First-principles data

## defect complex of an oxygen vacancy and an added fluorine atom near the a-SiO2/a-InGaZnO4 heterointerface, within non-crystalline InGaZnO4, 2.2 Å from interface no. 2
DFT-r2SCAN results
remark: one site in one model; the defect moves or rebonds away from this site; an unsure charge correction; a lower structure may be missing; not checked against measurements
binding energy (positive if bound) relative to interstitial F 5.1 Å into the amorphous InGaZnO4 (Fermi level at the VBM of amorphous InGaZnO4): 0.59 eV
binding energy (positive if bound) relative to interstitial F 5.1 Å into the amorphous InGaZnO4 (Fermi level at mid-gap of amorphous InGaZnO4): 1.63 eV
binding energy (positive if bound) relative to interstitial F 5.1 Å into the amorphous InGaZnO4 (Fermi level at the CBM of amorphous InGaZnO4): 1.63 eV